F6GaInKNa (F-43m) | PET-MAD-S 1.6 (machine-learned potential) | incompressibility: 50 GPa
PbSiS2Se2 (C2) | PBEsol | incompressibility: 15 GPa
Au4LaPd6Sr (Immm) | PBEsol | incompressibility: 133 GPa
AuPdSn (Imm2) | PBEsol | incompressibility: 62 GPa